Calculated properties

Q: What does hybrid DFT (HSE06) give for SnPb9Si2 (P-4m2) (remark: doubtful: it includes the strain energy of another functional's geometry)?
A: The formation energy from the elements is 0.32 eV per atom.

When unstrained MnS2 (pyrite, Pa-3) is measured, the ordered moment is 5 μB (for Mn).
Q: What does DFT (LDA) give for trigonal MnS2 (P-3m1) (biaxial ε_∥ = +1.2%, (0001) plane)?
A: The density of states within about 0.2 eV of the Fermi energy is 0.724 states/eV per atom, the average v_F is 3.012 10⁵ m/s, the near-E_F spin polarization is -37.35 %, the largest single-site spin moment (m_max) is 2.324 μB, the magnetocrystalline anisotropy per atom (positive favours an easy axis over an easy plane) is -0.072 meV atom⁻¹ and the MAE per unit volume (positive for easy-axis anisotropy) is -0.763 MJ/m³.